DFT results

monoclinic Zr2CoNi6 (C2/m, No. 12); r²SCAN; ΔHf -0.36 eV/atom